Calculations on an N atom (bonded to 2 C and Ta, and to Ir of the surface; one of 3 alike) of intact adsorbed Ta(NMe2)5 on Ir(111) (clean surface) (surface coverage 0.98 nm⁻²) with RPBE ΔSCF on r2SCAN+rVV10 geometries (remark: not checked against measurements; partly dissociated, with a bond stretched by over 18%) yield a core-level N 1s binding-energy shift (relative to N bonded to 2 C and Ta in gaseous Ta(NMe2)5, 1.45, 1.45 and 2.04 Å from its heavy neighbours, after adding the adsorbate-free surface's work function) of 1.14 eV. With DD-RSH-CAM, we obtain for a H interstitial (H_{i}) in cubic perovskite strontium titanate (remark: a lower state may be missing; this method missed its lab check) a highest stable charge state of 1 e and a lowest thermodynamically stable charge state of 0.00 e. With PBE0-D3(BJ)//ωB97X-D3(BJ), we obtain for the gas-phase dissociative ionization e⁻ + InH → In⁺ + H + 2 e⁻ (remark: not checked against measurements) a minimum energy thermochemically required for the reaction at 0 K of 8.19 eV. Calculations on the reaction CuCl(C2H4)(g) + e⁻ → CuCl⁺(g) + C2H4(g) + 2e⁻ with B2GP-PLYP-D3(BJ)//ωB97X-D3(BJ) (remark: not checked against measurements) yield a minimum energy thermochemically required for the reaction at 0 K of 11.88 eV. Calculations on F⁻-induced Ge-Ge bond breaking in GeHF2-GeH3 (a germanium cluster model) in water (explicit solvation by 3 further H2O, 1 mol dm⁻³ etchant, by an associative mechanism) with ωB97M-V/SMD//B3LYP-D4 (remark: this method missed its lab check) yield a ΔG‡ of TS4 (H transfer) measured from the separated reactants at 25 °C of 114.6 kJ/mol and a product-complex free energy at 25 °C, referenced to the free reactants of -8.1 kJ/mol. Calculations on an O atom (bonded to 1 In and 2 Ga; to 2 In and 2 Ga without the defect; 3.82 Å from the defect) at interstitial H (charge -1; as a hydroxyl; nearest metals In at 2.4 Å, In at 2.6 Å, In at 2.7 Å, In at 2.8 Å and Ga at 3.1 Å) in amorphous In-Ga oxide (In:Ga = 2:1) with r2SCAN (remark: such values missed their lab check; a learned potential made the glass; metals trap two of the electrons, and in HSE06 such forms are almost never as stable as charge +1) yield a nuclear quadrupole coupling constant C_Q of ¹⁷O of 4.91 MHz and an electric field gradient asymmetry parameter of 0.48. Calculations on a lone Ru adatom on Ru(0001) capped with one pseudomorphic Mo monolayer with transition-state theory on PBEsol with r2SCAN+rVV10's prefactor (remark: not checked against measurements; the added element's arrangement is assumed) yield a k_hop per path along the easiest direction (T = 25 °C) of 51000 s⁻¹, a k_hop per path along the easiest direction (T = 100 °C) of 1.8e+06 s⁻¹, a k_hop per path along the easiest direction (T = 250 °C) of 1.1e+08 s⁻¹ and a k_hop per path along the easiest direction (T = 400 °C) of 1e+09 s⁻¹. Calculations on a 5-atom Cu cluster on Si(100)-(2×1), with one OH and one H on each dimer, and every OH on the same side of the row (lowest form found, unreacted with the surface) with rev-vdW-DF2 (remark: the same calculation in r2SCAN+rVV10 missed its lab check; an atom lies within the surface; may include a change of the surface itself; includes the cost of raising sunken adatoms to the surface; rests on an intact structure that is metastable against reacting with the surface) yield an E_(N−1) + E_1 − E_N (adsorbed clusters and isolated adatom) of 0.74 eV. With r2SCAN+rVV10, we obtain for Ti(NMe2)4 adsorbed on bare Mo(110) (non-dissociative adsorption, θ = 0.89 nm⁻²) a shortest interfacial Ti-Mo bond, adsorbate Ti to substrate Mo of 2.85 angstrom, a shortest interfacial N-Mo bond, adsorbate N to substrate Mo of 2.23 angstrom, a largest-magnitude change in Ti-N bond length on adsorption (signed) of 0.205 angstrom, a largest-magnitude change in C-H bond length on adsorption (signed) of 0.026 angstrom and a largest-magnitude change in C-N bond length on adsorption (signed) of 0.024 angstrom. Calculations on aqueous [Ga(CH4N2S)(H2O)5]³⁺ (octahedral, singlet, ligand bound by 1 S; ligand, in any protonation state: thiourea) with B3LYP-D4/C-PCM with no outer waters yield a highest harmonic frequency of 3788 cm⁻¹. With transition-state theory on rev-vdW-DF2//r2SCAN+rVV10, we obtain for triethylaluminium adsorbed on bare W(110) slab (1.13 nm² surface unit cell) (remark: this method missed its lab check on desorption; a lower, reacted state exists) an E_a(molecular desorption, 250 °C) in the Arrhenius rate law of 2.26 eV, a log10 of the first-order rate constant for molecular desorption in s⁻¹ at 150 °C of -6.8, a log10 of the first-order rate constant for molecular desorption in s⁻¹ at 250 °C of -1.6, a log10 of the first-order rate constant for molecular desorption in s⁻¹ at 350 °C of 1.8 and a log10 of the first-order rate constant for molecular desorption in s⁻¹ at 450 °C of 4.3. With r2SCAN, we obtain for a Mg interstitial (Mg_{i}) in cassiterite (tin dioxide) (in the lowest-energy configuration along its migration path) (remark: not checked against measurements) a defect relaxation volume in charge state +2 at E_F = E_VBM of 8.1 Å^3 and a relaxation volume ΔV_rel of the +2 charge state, Fermi energy at the conduction band edge of 25.2 Å^3. With LAK + Landauer transport, we obtain for the asymmetric 48.9° grain boundary (1 -4 0)/(-10 -2 7) (Σ51) in CsCl-type OsAl (remark: the same calculation in r2SCAN missed its lab check on pure metals' clean boundaries; a lower structure may exist) a resistance-area product of 1.89 fΩ m², a ⟨R⟩ for electrons impinging from the (1 -4 0) grain of 70.5 %, a ⟨R⟩ for electrons impinging from the (-10 -2 7) grain of 72.0 % and an area-normalized Landauer conductance of 0.3770 ×10¹⁵ S/m². With r2SCAN+rVV10, we obtain for MoOCl4 adsorbed on a full inhibitor layer of ethanol (bound by EtOH + OH* → C2H5O* + H2O; 5.4 per nm²), less one molecule per cell, on a-Al2O3 (7.2 OH/nm²) (1.11 nm² surface unit cell) (remark: not checked against measurements; one patch of a glass that a learned potential made; the slab has a lower form) a molecular E_ads, negative for exothermic adsorption of -0.87 eV. With ωB97X-D3(BJ), we obtain for gaseous BH3(NHMe2)⁺ (doublet, cation of: (dimethylamine)trihydridoboron) a net atomic charge of boron in the Hirshfeld scheme of 0.15 e, a min. Hirshfeld charge, single terminal H on central B of -0.02 e, a highest net Hirshfeld charge among H atoms bonded only to the central B of 0.10 e, a Hirshfeld charge on the dimethylamine ligand of 0.67 e, a Hirshfeld spin density on B of 0.44 and a min ρ_spin(terminal H on central B, Hirshfeld) of 0.02. Calculations on a Cu-on-Zr substitution (CuZr) in ordered Hf0.5Zr0.5O2 (No. 2) (alloy with ordered site occupancies) with r2SCAN (remark: this charge state isn't settled) yield a Bader charge on Cu for defect charge state q = -1 of 1.45 e. With PBEsol, we obtain for m-ZrO2 (space group P21/c) with substitutional Y at 6.25% and Sc at 6.25% of cation sites plus charge-compensating vacancies at 3.12% of O sites (relaxed lattice parameters and positions (zero stress), one Zr28Y2Sc2O62 SQS, no configurational averaging) a mean static dielectric constant at fixed strain of 19.9, a smallest principal static relative permittivity, strain-clamped of 17.3, an intermediate principal value of the clamped static dielectric tensor of 20.4 and a largest principal static ε_r at constant strain of 22.1. With HSE06 (relaxed in HSE06), we obtain for interstitial O in amorphous In-Ga oxide (In:Ga = 3:1) (at a site where it rests at charge 0 as a peroxide ion, with O bonded to In at 2.13 Å, In at 2.32 Å, In at 2.38 Å, and O bonded to In at 2.14 Å, In at 2.15 Å, Fermi level at the conduction band minimum, against ½O2) (remark: a learned potential made the glass; not checked against measurements, and a related check on crystals missed; one site in one model) a charged-state formation energy (q = 0) of 1.22 eV. Calculations on a S-on-O substitution (SO) in hexagonal germanium dioxide (charge 0, atom: Ge with 3 O at 1.75 to 1.76 Å and 1 S at 2.17 Å, 2.2 Å from the defect) with HSE06 ΔSCF on r2SCAN geometries (remark: such values missed their lab check) yield a Ge 2p core-level shift (CLS) referenced to the ideal bulk crystal of -0.16 eV. With r2SCAN+rVV10, we obtain for Al-doped rutile TiO2 with 2 Al replacing Ti and 1 O vacancy per 8 formula units (lowest arrangement found, (110) film strained 50% of the way to the lattice of MoO2, space group Cm) (remark: not checked against measurements) an effective number of neighbours coordinating titanium of 5.4, a largest Ti displacement magnitude u_max from ideal positions of 0.43 angstrom and a largest O displacement magnitude u_max from ideal positions of 0.29 angstrom. Calculations on the removal of one surface atom as NiO(g) on initially clean NiAl(110) after adsorption of 13.0 O atoms per nm² (surface unit cell of 0.92 nm²) with rev-vdW-DF2//r2SCAN+rVV10 (remark: not checked against measurements; a rebuilt layer, which a real surface needn't reach; an upper bound; r2SCAN+rVV10's magnetism here may be an artefact) yield an energy of removal at the most favourable site found, using surface ligands where any are needed of 7.00 eV. Calculations on VSi2 (P6222) (stoichiometric crystal) with r2SCAN + transition-state theory with r2SCAN vibrations (remark: this method missed its lab check on diffusion in compounds; leaves out a mechanism that could be faster; a lower path may exist; uses lower magnetic states in which it wasn't relaxed) yield an activation energy for net-transport (non-tracer) diffusion of V along the c axis at 300 °C of 6.87 eV, a log10 of the mass-transport (non-tracer) diffusion coefficient of V along the c axis in cm²/s at 100 °C of -91.0, a log10 of the mass-transport (non-tracer) diffusion coefficient of V along the c axis in cm²/s at 300 °C of -58.7, a log10 of the mass-transport (non-tracer) diffusion coefficient of V along the c axis in cm²/s at 400 °C of -49.7, a pre-exponential factor of the net-transport (non-tracer) diffusion coefficient of V along the c axis of 50 cm²/s and an activation volume ΔV* of the net-transport diffusion coefficient of V along c (not the tracer coefficient) of 1.28 atomic volumes. Calculations on w-ZnO:Mg with Mg at 16.7% of cation sites ((0001) film, +1% biaxial strain, Zn40Mg8O48 SQS cell, homogeneous polarization switching via the h-BN-like structure) with PBEsol (remark: not checked against measurements) yield a polarization reversal barrier of 173.6 meV per formula unit and an end-point energy difference of the switching path (final minus initial) at fixed dopant arrangement of -0.1 meV per formula unit. With LC-ωPBE-D3(BJ)/SMD//B3LYP-D4 with no outer waters and a literature proton hydration energy, we obtain for the aqueous equilibrium C2HF3O2 ⇌ C2F3O2⁻ + H⁺ (ligand, in any protonation state: trifluoroacetate) (remark: the same calculation in ωB97M-V/SMD missed its lab check; the method's mean absolute error on like measurements is 3.8 log units) a pKa value at 25 °C of -0.4. With LC-ωPBE-D3(BJ)/SMD//B3LYP-D4, we obtain for the aqueous cleavage of the Si-C bond of Si(OH)3-CH2SiH3 (a cluster model of SiC or SiCO) by water (helped by NH3) (3 further explicit waters, etchant at 1 mol/L, associative path) (remark: this method missed its lab check; the change with temperature is unreliable) a log₁₀(k_TST/s⁻¹) per bond (80 °C, [etchant] = 1 M) of -10.6. With r2SCAN+rVV10, we obtain for a free-standing (111) slab of polar orthorhombic (Pca21) ZrO2 with 5 cation layers (polar axis along c, 3 HCl adsorbed on each surface per 46 Å² cell) (remark: not checked against measurements; it may have no barrier to the lower form; sensitive to the arrangement of H; only metastable; the k-mesh can miss a band edge) an electron affinity χ of the positively poled surface, referenced to the bulk conduction band minimum of 2.70 eV and an electron affinity (EA) based on the bulk conduction band edge, on the face with negative polarisation charge of 4.71 eV. With rev-vdW-DF2, we obtain for a single As dopant replacing a host atom 2.2 Å under the Rh(111) surface a vertical offset of As above the highest atoms of the clean substrate of -2.10 angstrom, an off-site relaxation distance of arsenic of 0.06 angstrom, a closest arsenic–rhodium contact distance of 2.61 angstrom, an atoms-in-molecules (AIM) charge of arsenic of 0.29 e and a maximum host-atom displacement of 0.01 angstrom. With ωB97M-V//ωB97X-D3(BJ), we obtain for the gas-phase dissociative ionization e⁻ + Zr(NEtMe)3 → Zr(NEtMe)2 + NEtMe⁺ (rearranged) + 2 e⁻ (remark: not checked against measurements; a ground state's spin is unsure; spin-contaminated) a minimum energy thermochemically required for the reaction at 0 K of 8.99 eV. Calculations on GaN (hexagonal, P63mc) with 2.78% Si occupancy on the Ga site (1.2×10²¹ cm⁻³) (periodic neutral impurities, r2SCAN lattice of the undoped host, spin-orbit coupling neglected) with HSE06 on r2SCAN geometries (remark: this method missed its lab check) yield a calculated doping-induced band gap change between the host-like band edges of -0.127 eV. With HSE06 ΔSCF on r2SCAN geometries, we obtain for a vacancy–Ga defect pair (VIn–GaIn) in bixbyite indium oxide (No. 206) (charge -3, on the In site with 6 O at 2.18 Å and the In site with 6 O at 2.13 to 2.23 Å, atom: O with 1 Ga at 1.87 Å and 2 In at 2.12 to 2.15 Å, 1.9 Å from the defect) (remark: such values missed their lab check) an O 1s core-level shift (CLS) referenced to the ideal bulk crystal of -1.72 eV. Calculations on the Al_4 cluster on a 1T-PtSe2 monolayer (unreacted with the surface) with r2SCAN+rVV10 (remark: this method missed its lab check; rests on an intact structure that is metastable against reacting with the surface; the flat form isn't level) yield an energy of the heaped or upright form less the flat-lying form of 0.03 eV. With rev-vdW-DF2, we obtain for the dissociation of AlH(N(CH3)3)* into Al(N(CH3)3)* and H* on Al/Rh-terminated RhAl(110) an Al-H bond length in the transition state (breaking bond) of 2.42 angstrom, a ν_imag of the transition state (magnitude, slab frozen) of 312 cm⁻¹, a q_Bader(ads) at the TS of 1.32 e and a change in forward activation energy on including zero-point energy of -0.04 eV.